First-principles data

## α-cristobalite SiO₂ (101) with silanol number α_OH = 4.9 nm⁻² (single silanols), N atom (in C2H7NOSb; bonded to 2 C and Sb; accepting an H bond from O) of the adsorbed product of the step O-Sb(NMe2)2* + H2O → O-Sb(NMe2)(OH)* + HNMe2 (earlier: Sb(NMe2)3 binds at O-H and loses NMe2 as HNMe2), θ = 0.61 nm⁻²
r²SCAN on r²SCAN+rVV10 geometries results
remark: the product may have lower forms; less sure, as electrons probably drifted into a level that the hole pulls down
Bader charge of N (with the core hole, counting its charge): -1.19 e
adsorbate's gain of Bader electrons with the core hole (which overstates the charge transfer): 0.15

## wurtzite GaN in P63mc, As on N's site next to Li on Ga's site, charge 0
r2SCAN results
remark: HSE06 may give another structure
Bader charge of N (mean over 3 atoms 4.0 Å from the defect's centre): -1.62 e
Bader charge of N (mean over 2 atoms 4.6 Å from the defect's centre): -1.59 e

## AlN(0001) with 75% NH₂ and 25% NH₃ on the top-layer Al sites, surface N atom (bonded to 2 H and Al, and to Al of the adsorbate; accepting an H bond from N, donating 2 H bonds to N; 0.1 Å above the adsorbate-free surface's top heavy atom) beside intact adsorbed AlEt3, θ = 1.00 nm⁻²
r²SCAN on r²SCAN+rVV10 geometries results
remark: the slab has an unscreened polarization field
Bader charge of N (ground state): -1.76 e
Bader charge of N (with the core hole, counting its charge): -1.52 e

## O-covered Ir(111) (0.25 ML, fcc sites, 2×2), N atom (in C4H12N2Si; bonded to 2 C and Si) of reacted SiH2(NMe2)2 (split into C4H12N2Si (on Ir and O), H (on O) and H (on Ir)), θ = 0.98 nm⁻²
r²SCAN on r²SCAN+rVV10 geometries results
remark: other products may be lower
Bader charge of N (ground state): -1.57 e
Bader charge of N (with the core hole, counting its charge): -1.33 e
adsorbate's gain of Bader electrons with the core hole (which overstates the charge transfer): 0.64